Computed values

formula  space group  functional  remark  net spin moment [μ_B/atom]
Rb2Te  P-3m1, trigonal  r2SCAN+rVV10  -  0.00
Ni2MnCl6  C2/m, monoclinic  r2SCAN+U+rVV10  -  0.00
RbCdAs  P6_3/mmc, hexagonal  r2SCAN meta-GGA  -  0.00
MnSbF8  Cmmm, orthorhombic  r2SCAN+U+rVV10  -  0.00
Nb2Co3Sn2  P-4m2, tetragonal  r2SCAN meta-GGA  -  0.43
Cu3FeS4  I-42m, tetragonal  r2SCAN meta-GGA  -  0.38
Pb2HgO2Cl2  C2/m  r2SCAN+rVV10  -  0.00
SmOI  P4/nmm, tetragonal  DFT (PBE)  4f moments left out  0.00
Cs2AuP  Cmcm, orthorhombic  r2SCAN meta-GGA  -  0.00
Ca2NiZn6  R-3m  DFT (PBE)  -  0.00
Ca2CdSb2  Pnma, orthorhombic  r2SCAN+rVV10  -  0.00
CuBeInS3  Cc  r2SCAN meta-GGA  -  0.00
BaZn(BF4)F3  P2_1, monoclinic  r2SCAN+rVV10  -  0.00
SrMgCo2O6  C2/c  r2SCAN+U  -  0.00
SrFeCuAs2  I-4m2, tetragonal  r2SCAN meta-GGA  -  0.00
Na2S3  Cmc2_1, orthorhombic  r2SCAN+rVV10  -  0.00
IO3  C2/m, monoclinic  r2SCAN+D3  -  0.00
AuScF6  Cmcm  r2SCAN+rVV10  -  0.00
AgCr2S4  R3m, rhombohedral  r2SCAN+rVV10  the magnetic order is undecided  0.72
Co2O(PO4)  I41/amd  DFT (PBE)  -  0.00
LaEuOF3  P4/nmm, tetragonal  r2SCAN meta-GGA  the magnetic order is undecided  1.17
Mn2PdPt2  I4mm, tetragonal  DFT (PBE)  -  0.00
ZrGeF6  R3, rhombohedral  HSE06 hybrid DFT  -  0.00
TlCuTe  P4/nmm, tetragonal  r2SCAN+rVV10  -  0.00